DFT results

- GaSb$_3$Se$_3$Te$_3$ (Pm, monoclinic): rVV10 (remark: without LO-TO splitting) maximum zone-center phonon frequency (no LO-TO splitting) 186 cm-1